Compound; Symmetry; Method; σ_abs/V for a small spherical nanoparticle in water at λ = 400–700 nm [μm²/μm³]; σ_abs/V for a small spherical nanoparticle in water at λ = 700–1350 nm [μm²/μm³]
SrCa₂In₂Ge; Cmcm; r2SCAN; 18; 6.8
Y₂RhZn₂; C2/c; r2SCAN; 18; 5.6
Nb2RuSi2; C2/m; r2SCAN; 12; 3.9
Sr2AlGe; P21/m; r2SCAN; 16; 5.2